[r²SCAN] ZrNbCN (space group Pmma): mean density of states in a window of roughly ±0.2 eV centred on EF = 0.214 states/eV per atom
[rev-vdW-DF2] NbW7 (space group P4/mmm), at 16 GPa: mean density of states in a window of roughly ±0.2 eV centred on EF = 0.376 states/eV per atom
[MACE-MPA-0 (machine-learned potential)] ScInSeTe2 (space group R-3m), R-3m order with 33% unlike pairs (remark: doubtful: it includes the strain energy of another functional's geometry): total energy minus that of the R-3m configuration in which 0% of pairs are unlike = 10.88 meV/atom
[PBEsol] Mo2Ir3Zn (space group P4/mmm): V/N = 14.2 Å³ per atom
[r²SCAN] Nb2WVSe8 (space group Cmmm): net spin moment = 0.14 μB per atom
[r²SCAN] Ta2W5 (space group C2/m), +2% biaxial strain in the (001) plane: unit-cell edge length a = 9.817 Å, b = 4.619 Å, lattice constant c = 5.227 Å, mass per unit volume = 18.05 g/cm^3, average distance from each atom to its closest neighbor = 2.750 Å, shortest center-to-vertex distance in the Ta coordination polyhedron = 2.777 Å
[HSE12s] ZrSi2 (space group P6422): mean density of states in a window of roughly ±0.2 eV centred on EF = 0.328 states/eV per atom
[r²SCAN] FeRh3 (space group P63/mmc) (remark: not the ground state): mass per unit volume = 11.20 g/cm^3, average distance from each atom to its closest neighbor = 2.657 Å, unit-cell edge length a = 5.370 Å, lattice constant c = 4.328 Å, average distance from the Fe site to its 12 nearest neighbors = 2.671 Å
[HSE06] Cs2SiS3 (space group C2/m), uniaxial [100] strain of +2%: calculated Eg^dir = 4.089 eV, strain energy per atom = 0.854 meV/atom, σ_uniaxial (tensile > 0) = 0.427 GPa
[PBEsol] ZrSi4C5 (space group R3m): E_form = -0.11 eV atom⁻¹
[evGW0@r2SCAN] Y2ScInN4 (space group C2): calculated E_gap = 1.63 eV
[HSE06] CuAgSbO3 (space group Pc), under 10 GPa: V/N = 12.2 Å³ per atom
[PBEsol] EuZnGa2 (space group Cmcm): mass per unit volume = 7.735 g/cm^3, average distance from each atom to its closest neighbor = 2.724 Å, unit-cell edge length a = 4.508 Å, b = 10.33 Å, lattice constant c = 6.579 Å, average distance from the Eu site to its 17 nearest neighbors = 3.299 Å
[LDA] MgZnSiAl2 (space group I4mm): V/N = 17.1 Å³ per atom
[SCAN+rVV10] Zn3CdPb4As6Sb2 (space group P1) (remark: doubtful: it includes the strain energy of another functional's geometry): E_form = 0.00 eV atom⁻¹
[PET-OMat-S (machine-learned potential)] Al5SiTe4 (space group I4/m) (remark: without LO-TO splitting): highest optical phonon frequency at Γ = 334 cm⁻¹